{"formula": "abhurite (Sn21O6(OH)14Cl16)", "xc": "r2SCAN meta-GGA", "mean electron mass [m_e]": 2.90}